Ca2Au4Zn3 (Cmce, No. 64) was studied in r2SCAN meta-GGA, where its reflectivity for light of wavelength 450 nm equals 68 %, its reflectivity for light of wavelength 550 nm equals 72 %, its reflectivity for light of wavelength 633 nm equals 75 % and its reflectivity for light of wavelength 650 nm equals 75 %.
Gd2FeCo2 (Immm) was studied in r2SCAN meta-GGA, where its reflectivity for light of wavelength 450 nm equals 51 %, its reflectivity for light of wavelength 550 nm equals 51 %, its reflectivity for light of wavelength 633 nm equals 53 % and its reflectivity for light of wavelength 650 nm equals 54 %.
Within r2SCAN meta-GGA, TaCoB2 (Pnma, No. 62) is found to have a reflectivity for light of wavelength 450 nm of 46 %, a reflectivity for light of wavelength 550 nm of 48 %, a reflectivity for light of wavelength 633 nm of 52 % and a reflectivity for light of wavelength 650 nm of 53 %.
Within r2SCAN meta-GGA, LaMgPd4Ga2 (R-3m, No. 166) is found to have a reflectivity for light of wavelength 450 nm of 44 %, a reflectivity for light of wavelength 550 nm of 58 %, a reflectivity for light of wavelength 633 nm of 66 % and a reflectivity for light of wavelength 650 nm of 69 %.
Within r2SCAN meta-GGA, Mg4Au3Ga (P4/mmm, No. 123) is found to have a reflectivity for light of wavelength 450 nm of 82 %, a reflectivity for light of wavelength 550 nm of 88 %, a reflectivity for light of wavelength 633 nm of 88 % and a reflectivity for light of wavelength 650 nm of 89 %.
Ba2Ga4Al (P2_1/m, No. 11) was studied in r2SCAN meta-GGA, where its reflectivity for light of wavelength 450 nm equals 62 %, its reflectivity for light of wavelength 550 nm equals 61 %, its reflectivity for light of wavelength 633 nm equals 60 % and its reflectivity for light of wavelength 650 nm equals 59 %.
Y2Pt4Zn3 (Cmce, No. 64) was studied in r2SCAN meta-GGA, where its reflectivity for light of wavelength 450 nm equals 50 %, its reflectivity for light of wavelength 550 nm equals 52 %, its reflectivity for light of wavelength 633 nm equals 53 % and its reflectivity for light of wavelength 650 nm equals 54 %.
Within r2SCAN meta-GGA, Ba3Sr3Pd4 (Amm2, No. 38) is found to have a reflectivity for light of wavelength 450 nm of 43 %, a reflectivity for light of wavelength 550 nm of 50 %, a reflectivity for light of wavelength 633 nm of 46 % and a reflectivity for light of wavelength 650 nm of 46 %.
LaPd9Zn3 (C2/m, No. 12) was studied in r2SCAN meta-GGA, where its reflectivity for light of wavelength 450 nm equals 53 %, its reflectivity for light of wavelength 550 nm equals 53 %, its reflectivity for light of wavelength 633 nm equals 55 % and its reflectivity for light of wavelength 650 nm equals 56 %.
La3P2 (P-3m1, No. 164) was studied in r2SCAN+rVV10, where its reflectivity for light of wavelength 450 nm equals 33 %, its reflectivity for light of wavelength 550 nm equals 27 %, its reflectivity for light of wavelength 633 nm equals 19 % and its reflectivity for light of wavelength 650 nm equals 19 %.
Within r2SCAN+rVV10, TmScIn2Te4 (P2/m, No. 10) is found to have a reflectivity for light of wavelength 450 nm of 47 %, a reflectivity for light of wavelength 550 nm of 42 %, a reflectivity for light of wavelength 633 nm of 39 % and a reflectivity for light of wavelength 650 nm of 39 %.
Within r2SCAN meta-GGA, Y2Zn3Ga2 (C2/m, No. 12) is found to have a reflectivity for light of wavelength 450 nm of 52 %, a reflectivity for light of wavelength 550 nm of 52 %, a reflectivity for light of wavelength 633 nm of 53 % and a reflectivity for light of wavelength 650 nm of 53 %.
CoNiPt4 (P4/mmm, No. 123) was studied in r2SCAN meta-GGA, where its reflectivity for light of wavelength 450 nm equals 65 %, its reflectivity for light of wavelength 550 nm equals 69 %, its reflectivity for light of wavelength 633 nm equals 71 % and its reflectivity for light of wavelength 650 nm equals 71 %.
Within r2SCAN meta-GGA, Hf6ZnBi2 (P-62m, No. 189) is found to have a reflectivity for light of wavelength 450 nm of 45 %, a reflectivity for light of wavelength 550 nm of 51 %, a reflectivity for light of wavelength 633 nm of 53 % and a reflectivity for light of wavelength 650 nm of 53 %.
Sc4IrPd2Zn (R-3m, No. 166) was studied in r2SCAN meta-GGA, where its reflectivity for light of wavelength 450 nm equals 33 %, its reflectivity for light of wavelength 550 nm equals 44 %, its reflectivity for light of wavelength 633 nm equals 47 % and its reflectivity for light of wavelength 650 nm equals 48 %.
Within r2SCAN meta-GGA, YPt2In3 (P6/mmm) is found to have a reflectivity for light of wavelength 450 nm of 46 %, a reflectivity for light of wavelength 550 nm of 49 %, a reflectivity for light of wavelength 633 nm of 46 % and a reflectivity for light of wavelength 650 nm of 47 %.
Within r2SCAN meta-GGA, Ni2Sc3B2N3 (I4/mmm) is found to have a reflectivity for light of wavelength 450 nm of 33 %, a reflectivity for light of wavelength 550 nm of 34 %, a reflectivity for light of wavelength 633 nm of 25 % and a reflectivity for light of wavelength 650 nm of 24 %.
Nb5IrPt4 (P4/mmm, No. 123) was studied in r2SCAN meta-GGA, where its reflectivity for light of wavelength 450 nm equals 57 %, its reflectivity for light of wavelength 550 nm equals 62 %, its reflectivity for light of wavelength 633 nm equals 62 % and its reflectivity for light of wavelength 650 nm equals 62 %.
Within r2SCAN meta-GGA, rock-salt ScP is found to have a reflectivity for light of wavelength 450 nm of 39 %, a reflectivity for light of wavelength 550 nm of 41 %, a reflectivity for light of wavelength 633 nm of 42 % and a reflectivity for light of wavelength 650 nm of 42 %.
Within r2SCAN+rVV10, GeAsTe2 (Pmmm, No. 47) is found to have a reflectivity for light of wavelength 450 nm of 84 %, a reflectivity for light of wavelength 550 nm of 84 %, a reflectivity for light of wavelength 633 nm of 85 % and a reflectivity for light of wavelength 650 nm of 84 %.
Zr2MoPd (P4/mmm, No. 123) was studied in r2SCAN meta-GGA, where its reflectivity for light of wavelength 450 nm equals 55 %, its reflectivity for light of wavelength 550 nm equals 55 %, its reflectivity for light of wavelength 633 nm equals 56 % and its reflectivity for light of wavelength 650 nm equals 57 %.
LaMg6In2 (P4/mmm, No. 123) was studied in r2SCAN meta-GGA, where its reflectivity for light of wavelength 450 nm equals 76 %, its reflectivity for light of wavelength 550 nm equals 70 %, its reflectivity for light of wavelength 633 nm equals 72 % and its reflectivity for light of wavelength 650 nm equals 72 %.
CaPt3Sn2 (P6/mmm) was studied in r2SCAN meta-GGA, where its reflectivity for light of wavelength 450 nm equals 48 %, its reflectivity for light of wavelength 550 nm equals 51 %, its reflectivity for light of wavelength 633 nm equals 61 % and its reflectivity for light of wavelength 650 nm equals 60 %.
UCdBi2 (P4/mmm, No. 123) was studied in r2SCAN+rVV10, where its reflectivity for light of wavelength 450 nm equals 50 %, its reflectivity for light of wavelength 550 nm equals 53 %, its reflectivity for light of wavelength 633 nm equals 58 % and its reflectivity for light of wavelength 650 nm equals 59 %.
Within r2SCAN meta-GGA, Y2IrPtC (P4/mmm, No. 123) is found to have a reflectivity for light of wavelength 450 nm of 41 %, a reflectivity for light of wavelength 550 nm of 47 %, a reflectivity for light of wavelength 633 nm of 49 % and a reflectivity for light of wavelength 650 nm of 49 %.
Within r2SCAN meta-GGA, Mg4TaPt5 (P4/mmm, No. 123) is found to have a reflectivity for light of wavelength 450 nm of 54 %, a reflectivity for light of wavelength 550 nm of 64 %, a reflectivity for light of wavelength 633 nm of 65 % and a reflectivity for light of wavelength 650 nm of 66 %.
ZrRh4Zn2Sn (P4/mmm, No. 123) was studied in r2SCAN meta-GGA, where its reflectivity for light of wavelength 450 nm equals 52 %, its reflectivity for light of wavelength 550 nm equals 54 %, its reflectivity for light of wavelength 633 nm equals 51 % and its reflectivity for light of wavelength 650 nm equals 50 %.
Eu3Ga2 (C2/c, No. 15) was studied in r2SCAN meta-GGA, where its reflectivity for light of wavelength 450 nm equals 43 %, its reflectivity for light of wavelength 550 nm equals 49 %, its reflectivity for light of wavelength 633 nm equals 52 % and its reflectivity for light of wavelength 650 nm equals 53 %.
Within r2SCAN meta-GGA, LiEu2IrO6 (P2_1/c, No. 14) is found to have a reflectivity for light of wavelength 450 nm of 20 %, a reflectivity for light of wavelength 550 nm of 24 %, a reflectivity for light of wavelength 633 nm of 18 % and a reflectivity for light of wavelength 650 nm of 17 %.
Within r2SCAN+rVV10, Zn2SnTe4 (P-42m, No. 111) is found to have a reflectivity for light of wavelength 450 nm of 35 %, a reflectivity for light of wavelength 550 nm of 31 %, a reflectivity for light of wavelength 633 nm of 30 % and a reflectivity for light of wavelength 650 nm of 30 %.
Ni2RhInB (P4/mmm, No. 123) was studied in r2SCAN meta-GGA, where its reflectivity for light of wavelength 450 nm equals 42 %, its reflectivity for light of wavelength 550 nm equals 51 %, its reflectivity for light of wavelength 633 nm equals 51 % and its reflectivity for light of wavelength 650 nm equals 51 %.
HfZr2Au6 (C2/m, No. 12) was studied in r2SCAN meta-GGA, where its reflectivity for light of wavelength 450 nm equals 46 %, its reflectivity for light of wavelength 550 nm equals 51 %, its reflectivity for light of wavelength 633 nm equals 51 % and its reflectivity for light of wavelength 650 nm equals 51 %.